SrBi₂HfS₅O (P1, no. 1) by AM05 (remark: doubtful: it includes the strain energy of another functional's geometry) -> SrBi₂HfO₆–SrBi₂HfS₆ mixing energy (R3 endmembers as reference) -0.750 meV atom⁻¹
SrBi₂HfSO₅ (P1, no. 1) by r2SCAN (remark: doubtful: the cell and its end members may not have kept one structure) -> SrBi₂HfO₆–SrBi₂HfS₆ mixing energy (R3 endmembers as reference) -21.32 meV atom⁻¹